We ran r²SCAN+SOC on Mg3RhCu2 (space group P4/mmm, #123) and found that its E_form is -0.22 eV/atom.